First-principles data

crystal & space group & method & remark & result \\
\hline
Sr2Ag2SiGe & P4mm & HSE06 & - & average DOS within approximately ±0.2 eV of the Fermi level 0.516 states/eV per atom \\
Sn2Ni2ScLa & P-3m1 & PBEsol & without LO-TO splitting & highest optical phonon frequency at Γ 230 cm-1 \\